| Crystal | Case | Functional | Remark | Hole optical effective mass [m_0] | Unscreened plasma frequency [eV] |
|---|---|---|---|---|---|
| GaAlAs2:Cd (P-4m2, 12.5% of Ga sites, [Cd] = 1.4×10²¹ cm⁻³) | ordered alloy phase, periodic dopants in the neutral charge state, undoped r2SCAN lattice vectors, spin-orbit effects omitted | TASK on r²SCAN geometries | the same calculation in HSE06 missed its lab check | 0.539 | 1.87 |
| AlSb (F-43m) with 6.25% of the Al atoms replaced by Be (1.1×10²¹ cm⁻³) | ordered doping with neutral centers, lattice parameters constrained to undoped r2SCAN+rVV10 values, excluding spin-orbit coupling | LAK on r²SCAN geometries | the same calculation in HSE06 missed its lab check | 0.442 | 1.83 |
| BAs (F-43m) with C on 1.56% of the As sites (5.7×10²⁰ cm⁻³) | periodic array of neutral dopants, at the undoped r2SCAN lattice, no spin-orbit coupling | LAK on r²SCAN geometries | the same calculation in HSE06 missed its lab check | 0.342 | 1.52 |